a-GaZnO (Ga:Zn = 1:5), O atom (bonded to 1 Ga and 3 Zn; 3.50 Å from the defect) at interstitial H (charge -1; as a hydroxyl; nearest metals Zn at 2.5 Å, Zn at 2.5 Å, Zn at 2.8 Å, Zn at 2.9 Å and Ga at 3.0 Å)
functional: HSE06 on r2SCAN geometries
remark: such values missed their lab check; a learned potential made the glass; metals trap two of the electrons, and in HSE06 such forms are almost never as stable as charge +1; includes a lasting rearrangement of the glass
¹⁷O quadrupolar coupling constant C_Q: 3.01 MHz

a-In–Ga–Zn–O with cation ratio In:Ga:Zn = 3:2:1, O atom (bonded to 2 In and 1 Ga; to 3 In and 1 Ga without the defect; 2.85 Å from the defect) at an O vacancy (charge +2; the missing O was bonded to 1 In, 1 Ga and 1 Zn; nearest metals In at 2.2 Å, Ga at 2.5 Å, Zn at 2.7 Å, Zn at 2.7 Å and In at 3.5 Å)
functional: LAK on r2SCAN geometries
remark: such values missed their lab check; a learned potential made the glass
¹⁷O quadrupolar coupling constant C_Q: 2.76 MHz

a-In–Ga–Zn–O with cation ratio In:Ga:Zn = 1:4:1, O atom (bonded to 3 Ga; 3.56 Å from the defect) at interstitial H (charge -1; as a hydroxyl; nearest metals Ga at 2.3 Å, Ga at 2.5 Å, Ga at 2.5 Å, Ga at 2.6 Å and Ga at 2.7 Å)
functional: LAK on r2SCAN geometries
remark: such values missed their lab check; a learned potential made the glass; it may ionize in a larger cell; metals trap two of the electrons, and in HSE06 such forms are almost never as stable as charge +1
¹⁷O quadrupolar coupling constant C_Q: 5.66 MHz

amorphous Ga-Zn oxide (Ga:Zn = 5:1), O atom (bonded to 3 Ga; 2.99 Å from the defect) at an O vacancy holding one H (charge +1; as H on metal; the missing O was bonded to 3 Ga and 1 Zn; nearest metals Ga at 1.7 Å, Ga at 2.1 Å, Ga at 2.3 Å, Zn at 2.8 Å and Ga at 3.5 Å)
functional: r2SCAN meta-GGA
remark: such values missed their lab check; a learned potential made the glass
¹⁷O quadrupolar coupling constant C_Q: 3.82 MHz
electric field gradient asymmetry parameter: 0.44

a-In–Ga–Zn–O with cation ratio In:Ga:Zn = 1:3:6, O atom (bonded to 1 In, 2 Ga and 1 Zn; 2.73 Å from the defect) at an O vacancy (charge +2; the missing O was bonded to 1 Ga and 2 Zn; nearest metals Zn at 2.3 Å, Zn at 2.4 Å, Ga at 2.5 Å, Zn at 2.9 Å and Ga at 3.0 Å)
functional: LAK on r2SCAN geometries
remark: such values missed their lab check; a learned potential made the glass
¹⁷O quadrupolar coupling constant C_Q: 1.70 MHz

a-GaZnO (Ga:Zn = 1:2), O atom (bonded to 2 Ga and 2 Zn; 3.57 Å from the defect) at an O vacancy with one H 2.6 Å away (charge -1; as H on metal; the missing O was bonded to 4 Zn; the metals nearest to the vacant site are Zn at 1.5 Å, Zn at 1.6 Å, Zn at 1.8 Å, Zn at 2.1 Å and Zn at 3.5 Å)
functional: HSE06 on r2SCAN geometries
remark: such values missed their lab check; a learned potential made the glass; metals trap two of the electrons, and in HSE06 such forms are almost never as stable as charge +1
¹⁷O quadrupolar coupling constant C_Q: -3.52 MHz

a-GaZnO (Ga:Zn = 1:1), O atom (bonded to 2 Ga and 1 Zn; 3.61 Å from the defect) at interstitial H (charge -1; as H on metal; nearest metals Zn at 1.6 Å, Zn at 1.8 Å, Ga at 2.8 Å, Zn at 2.9 Å and Zn at 2.9 Å)
functional: LAK on r2SCAN geometries
remark: such values missed their lab check; a learned potential made the glass; usually not the lowest form at this charge
¹⁷O quadrupolar coupling constant C_Q: 3.77 MHz

a-InZnO (In:Zn = 1:5), O atom (bonded to 4 Zn; 3.30 Å from the defect) at an O vacancy with one H 3.5 Å away (charge -1; as H on metal; the missing O was bonded to 1 In and 3 Zn; the metals nearest to the vacant site are In at 1.6 Å, Zn at 1.9 Å, Zn at 2.6 Å, Zn at 2.6 Å and Zn at 3.0 Å)
functional: HSE06 on r2SCAN geometries
remark: such values missed their lab check; a learned potential made the glass; metals trap two of the electrons, and in HSE06 such forms are almost never as stable as charge +1; includes a lasting rearrangement of the glass
¹⁷O quadrupolar coupling constant C_Q: 2.97 MHz

a-InZnO (In:Zn = 1:1), O atom (bonded to 3 In and 1 Zn at 1.98 to 2.24 Å), non-defective cell, melt-quench realization 6
functional: LAK on r2SCAN geometries
remark: such values missed their lab check; a learned potential made the glass
¹⁷O quadrupolar coupling constant C_Q: 2.37 MHz

a-InZnO (In:Zn = 1:2), O atom (bonded to 1 In and 3 Zn; 2.74 Å from the defect) at an O vacancy holding one H (charge +1; as H on metal; the missing O was bonded to 2 In and 2 Zn; nearest metals Zn at 1.9 Å, In at 2.1 Å, In at 2.2 Å, Zn at 2.7 Å and Zn at 3.4 Å)
functional: r2SCAN meta-GGA
remark: such values missed their lab check; a learned potential made the glass; includes a lasting rearrangement of the glass; the sign means little, as η is near 1
¹⁷O quadrupolar coupling constant C_Q: -1.85 MHz
electric field gradient asymmetry parameter: 1

amorphous Ga2O3, O atom (bonded to 3 Ga at 1.90 to 1.92 Å), defect-free, quenched sample 8
functional: LAK on r2SCAN geometries
remark: such values missed their lab check; a learned potential made the glass
¹⁷O quadrupolar coupling constant C_Q: 5.76 MHz

amorphous In-Zn oxide (In:Zn = 2:1), O atom (bonded to 3 In and 1 Zn; 3.76 Å from the defect) at an O vacancy (charge +2; the missing O was bonded to 3 In and 1 Zn; nearest metals Zn at 2.0 Å, In at 2.4 Å, In at 2.5 Å, In at 2.6 Å and In at 3.3 Å)
functional: LAK on r2SCAN geometries
remark: such values missed their lab check; a learned potential made the glass
¹⁷O quadrupolar coupling constant C_Q: -1.61 MHz

amorphous In2O3, O atom (bonded to 4 In; 2.78 Å from the defect) at an O vacancy holding one H (charge +1; as H on metal; the missing O was bonded to 4 In; nearest metals In at 2.3 Å, In at 2.4 Å, In at 2.5 Å, In at 2.5 Å and In at 3.0 Å)
functional: HSE06 on r2SCAN geometries
remark: such values missed their lab check; a learned potential made the glass
¹⁷O quadrupolar coupling constant C_Q: 2.18 MHz

a-In–Ga–Zn–O with cation ratio In:Ga:Zn = 2:3:1, O atom (bonded to 2 In and 1 Ga; 2.55 Å from the defect) at interstitial H (charge -1; as H on metal; nearest metals Ga at 1.9 Å, Ga at 2.0 Å, In at 2.0 Å, Zn at 2.6 Å and In at 3.3 Å)
functional: LAK on r2SCAN geometries
remark: such values missed their lab check; a learned potential made the glass; usually not the lowest form at this charge
¹⁷O quadrupolar coupling constant C_Q: 3.55 MHz

amorphous In-Ga oxide (In:Ga = 1:5), O atom (bonded to 3 Ga; 3.19 Å from the defect) at an O vacancy holding two H (charge +2; as one H on metal and a hydroxyl; the missing O was bonded to 3 Ga; nearest metals Ga at 1.8 Å, Ga at 2.1 Å, Ga at 2.1 Å, Ga at 3.1 Å and Ga at 3.6 Å)
functional: LAK on r2SCAN geometries
remark: such values missed their lab check; a learned potential made the glass
¹⁷O quadrupolar coupling constant C_Q: 5.30 MHz

amorphous In-Ga-Zn oxide (In:Ga:Zn = 2:1:3), O atom (bonded to 2 In and 1 Zn; 3.29 Å from the defect) at an O vacancy holding two H (charge +2; as one H on metal and a hydroxyl; the missing O was bonded to 4 In; nearest metals In at 2.2 Å, In at 2.2 Å, In at 2.5 Å, Zn at 3.0 Å and In at 3.1 Å)
functional: HSE06 on r2SCAN geometries
remark: such values missed their lab check; a learned potential made the glass; includes a lasting rearrangement of the glass
¹⁷O quadrupolar coupling constant C_Q: 4.90 MHz